{"compound": "F6Pb2Zn", "space_group": "Cm", "method": "HSE06", "calculated band gap [eV]": 6.03}
{"compound": "BaBr3Cs", "space_group": "C2/m", "method": "HSEsol", "calculated band gap [eV]": 5.24}
{"compound": "AuLi3Se2", "space_group": "Ibam", "method": "HSE06", "calculated band gap [eV]": 2.86}
{"compound": "Zn2PdO3", "space_group": "P2/m", "method": "PBE", "calculated band gap [eV]": 0.21}
{"compound": "Ba3Nb4O13", "space_group": "I4/mmm", "system": "no spin", "method": "r2SCAN", "calculated band gap [eV]": 1.00}
{"compound": "lead metasilicate (PbSiO3)", "space_group": "Pna2_1", "method": "r2SCAN", "calculated band gap [eV]": 3.75}
{"compound": "AgCl6Cs2Y", "space_group": "Fm-3m", "method": "HSE06", "calculated band gap [eV]": 5.37}
{"compound": "CuBe3GaTe5", "space_group": "P1", "method": "HSE06", "calculated band gap [eV]": 2.04}
{"compound": "Na2Pd3Se4", "space_group": "Immm", "method": "r2SCAN", "calculated band gap [eV]": 0.60}
{"compound": "HfI7TaTe", "space_group": "P-1", "method": "r2SCAN+D4", "calculated band gap [eV]": 0.29}
{"compound": "scheelite-type CaF4Zn", "method": "r2SCAN0", "calculated band gap [eV]": 9.03}
{"compound": "Cl6Cs2LuRb", "space_group": "Fm-3m", "method": "an optimally tuned hybrid with spin-orbit coupling", "calculated band gap [eV]": 8.62}
{"compound": "Ir2MoO6", "space_group": "P312", "method": "DD-r2SCANH with spin-orbit coupling", "calculated band gap [eV]": 0.81}
{"compound": "ordered W0.5Mo0.5O3", "space_group": "P2_1/c", "method": "r2SCAN+U", "calculated band gap [eV]": 2.10}
{"compound": "L12 triuranium silicide", "method": "PBE", "calculated band gap [eV]": 0.00, "measured": "U3Si (I4/mcm): band gap = 0 eV (metallic, no gap)"}
{"compound": "LuO6Sr2Ta", "space_group": "C2/m", "method": "HSE06", "calculated band gap [eV]": 5.40}